DFT results

## tavorite LiCoSO4F, neutral hydrogen at an interstitial site, periodic cell with 32 atoms
r²SCAN results
largest displacement magnitude among host-lattice atoms: 0.920 Å

## AgCu4Zn5 [P4/mmm], (110) surface, 4.0 Å film
HSE results
calculated E_gap: 0.00 eV

## La2Ni3PtSi2Ge2 [I2_12_12_1]
HSE results
calculated E_gap: 0.00 eV

## ordered Mg0.2Zn0.8S0.8Se0.2 (100) surface [Imm2], 5.8-Å-thick slab
HSE results
E_vac − E_CBM: 3.15 eV

## ordered In1.5Ga0.5NAs [Amm2]
r²SCAN results
lattice parameter a: 3.789 Å
b-axis length: 7.781 Å
c-axis lattice parameter: 10.89 Å

## LiTl4F5 [I4/m]
GGA-PBEsol results
lattice parameter a: 9.513 Å
c-axis lattice parameter: 3.912 Å

## MgAg2GaF7 [Imma]
LDA results
calculated largest spacing between adjacent energy levels near the Fermi level: 1.380 eV
calculated energy gap between occupied and unoccupied states: 1.380 eV

## Ba2Pd4Zn3Ga [P-4m2], neutral missing zinc atom (4-fold site), 30-atom host supercell, chemical potentials taken from the elemental phases
r²SCAN results
energy of formation: 0.98 eV